Simulation summary

CaEu2H6 (space group #174) by GGA-PBEsol => energy to promote an f electron to empty band states (Hubbard-I limit) 1.1 eV